Calculated properties

TM run on InLuSi2O7 [C2, no. 5] (remark: doubtful: it includes the strain energy of another functional's geometry) finished: formation energy referenced to the C2/m phases of In2Si2O7 and Lu2Si2O7 = 4.895 meV per atom
r²SCAN run on GaInAl2PSb3 [Amm2, no. 38] finished: maximum phonon frequency at Γ (simulation cell) = 355.0 cm^-1, formation energy referenced to the Amm2 phases of In3GaPSb3 and Al3GaPSb3 = 21.99 meV per atom
MEAM (force field) run on Mn2FeNi [Pmm2], at 6 GPa finished: volume per atom = 11.5 A^3/atom
r²SCAN run on AuSiAs [R3m, no. 160], +1.5% uniaxial strain along [11-20] finished: average lateral strain = -0.214 %
PBEsol run on GaZr2C [R3m, no. 160] finished: B_0 = 134 GPa
HSE06+D3 run on 4H-stannic sulfide, +3.6% shear strain between [0001] and [1-100] finished: ⟨d_NN⟩ = 2.555 Å, minimum distance from Sn to its nearest neighbors = 2.554 Å, maximum first-shell bond length around tin = 2.560 Å
PBEsol run on AlAg3B8 [P6/mmm, no. 191] finished: minimum optical phonon frequency ω_min at the Γ point (imaginary modes negative) = -72.41 cm^-1
B1WC run on ScSb3SeTe5 [Pm, no. 6] finished: theoretical band gap = 0.98 eV
SevenNet-0 (machine-learned potential) run on LuC3O6H3 [R3m, no. 160] finished: formation energy = -1.50 eV atom⁻¹
LDA run on Al4Ag [R-3m, no. 166] (remark: without LO-TO splitting) finished: ω_max(Γ) = 333 cm^-1
r²SCAN run on Ga2CuLaIn [I-4m2, no. 119] finished: formation energy = -0.52 eV atom⁻¹
r²SCAN run on InCdTlI5Br [P1, no. 1] finished: volume per atom = 41.3 A^3/atom